DFT results

formula & symmetry & functional & result \\
\hline
monoclinic CsGa$_{2}$P$_{5}$O$_{16}$ & Pc & r²SCAN & elastic tensor component C$_{11}$ 108 GPa; elastic tensor component C$_{12}$ 35.0 GPa; elastic tensor component C$_{13}$ 34.9 GPa; elastic tensor component C$_{22}$ 129 GPa; elastic tensor component C$_{23}$ 33.7 GPa; elastic tensor component C$_{33}$ 120 GPa \\
monoclinic La$_{2}$Br$_{5}$ & P2$_{1}$/m & r²SCAN+rVV10 & elastic tensor component C$_{11}$ 41.3 GPa; elastic tensor component C$_{12}$ 20.7 GPa; elastic tensor component C$_{13}$ 19.8 GPa; elastic tensor component C$_{22}$ 55.0 GPa; elastic tensor component C$_{23}$ 22.8 GPa; elastic tensor component C$_{33}$ 46.6 GPa \\
HfZr5Rh6 & C2/m & r²SCAN & elastic tensor component C$_{11}$ 252 GPa; elastic tensor component C$_{12}$ 148 GPa; elastic tensor component C$_{13}$ 119 GPa; elastic tensor component C$_{22}$ 252 GPa; elastic tensor component C$_{23}$ 163 GPa; elastic tensor component C$_{33}$ 231 GPa \\
tetragonal Rh$_{3}$IrPt$_{12}$ & P4/mmm & r²SCAN & elastic tensor component C$_{11}$ 343 GPa; elastic tensor component C$_{12}$ 213 GPa; elastic tensor component C$_{13}$ 215 GPa; elastic tensor component C$_{33}$ 344 GPa; elastic tensor component C$_{44}$ 103 GPa; elastic tensor component C$_{66}$ 101 GPa \\
monoclinic SnIrS & P2$_{1}$/c & r²SCAN & elastic tensor component C$_{44}$ 71.8 GPa; elastic tensor component C$_{55}$ 58.1 GPa; elastic tensor component C$_{66}$ 85.4 GPa; elastic tensor component C$_{15}$ -1.8 GPa; elastic tensor component C$_{25}$ -15.9 GPa; elastic tensor component C$_{35}$ -26.5 GPa \\
tetragonal Ag$_{5}$SeF$_{4}$ & I4/m & r²SCAN & elastic tensor component C$_{11}$ 110 GPa; elastic tensor component C$_{12}$ 66.3 GPa; elastic tensor component C$_{13}$ 56.7 GPa; elastic tensor component C$_{33}$ 109 GPa; elastic tensor component C$_{44}$ 1.1 GPa; elastic tensor component C$_{66}$ 4.1 GPa \\
cubic Hf$_{2}$FeCo & Fm-3m & r²SCAN & elastic tensor component C$_{11}$ 289 GPa; elastic tensor component C$_{12}$ 91.1 GPa; elastic tensor component C$_{44}$ 73.0 GPa \\
orthorhombic RhGaAl$_{2}$ & Cmcm & r²SCAN & elastic tensor component C$_{11}$ 119 GPa; elastic tensor component C$_{12}$ 103 GPa; elastic tensor component C$_{13}$ 95.5 GPa; elastic tensor component C$_{22}$ 291 GPa; elastic tensor component C$_{23}$ 94.0 GPa; elastic tensor component C$_{33}$ 199 GPa \\
triclinic KMnCl$_{3}$·2H$_{2}$O & P-1 & r²SCAN+U & elastic tensor component C$_{11}$ 48.5 GPa; elastic tensor component C$_{12}$ 10.9 GPa; elastic tensor component C$_{13}$ 17.6 GPa; elastic tensor component C$_{22}$ 27.2 GPa; elastic tensor component C$_{23}$ 9.6 GPa; elastic tensor component C$_{33}$ 38.3 GPa \\
ZnSnAsP & R3m & r²SCAN & elastic tensor component C$_{11}$ 128 GPa; elastic tensor component C$_{12}$ 41.3 GPa; elastic tensor component C$_{13}$ 27.3 GPa; elastic tensor component C$_{33}$ 114 GPa; elastic tensor component C$_{44}$ 28.3 GPa; elastic tensor component C$_{14}$ -9.3 GPa \\
orthorhombic CaSn$_{2}$Te$_{4}$ & Cmcm & r²SCAN+rVV10 & elastic tensor component C$_{44}$ 13.3 GPa; elastic tensor component C$_{55}$ 18.8 GPa; elastic tensor component C$_{66}$ 31.6 GPa \\
monoclinic La$_{4}$SbAsS$_{2}$ & P2/m & r²SCAN+rVV10 & elastic tensor component C$_{11}$ 123 GPa; elastic tensor component C$_{12}$ 39.3 GPa; elastic tensor component C$_{13}$ 54.5 GPa; elastic tensor component C$_{22}$ 127 GPa; elastic tensor component C$_{23}$ 55.9 GPa; elastic tensor component C$_{33}$ 111 GPa \\
orthorhombic Mg$_{6}$RhAg$_{5}$ & Immm & r²SCAN & elastic tensor component C$_{11}$ 138 GPa; elastic tensor component C$_{12}$ 66.9 GPa; elastic tensor component C$_{13}$ 28.8 GPa; elastic tensor component C$_{22}$ 92.2 GPa; elastic tensor component C$_{23}$ 69.0 GPa; elastic tensor component C$_{33}$ 133 GPa \\
EuEr2S4 & Pnma & r²SCAN & elastic tensor component C$_{11}$ 94.0 GPa; elastic tensor component C$_{12}$ 36.1 GPa; elastic tensor component C$_{13}$ 38.5 GPa; elastic tensor component C$_{22}$ 139 GPa; elastic tensor component C$_{23}$ 46.0 GPa; elastic tensor component C$_{33}$ 130 GPa \\
Ba2CeNbO6 & C2/m & r²SCAN+U & elastic tensor component C$_{46}$ -3.8 GPa \\
tetragonal Sc$_{2}$TaRu$_{5}$B$_{2}$ & P4/mbm & r²SCAN & elastic tensor component C$_{11}$ 372 GPa; elastic tensor component C$_{12}$ 187 GPa; elastic tensor component C$_{13}$ 146 GPa; elastic tensor component C$_{33}$ 444 GPa; elastic tensor component C$_{44}$ 113 GPa; elastic tensor component C$_{66}$ 117 GPa \\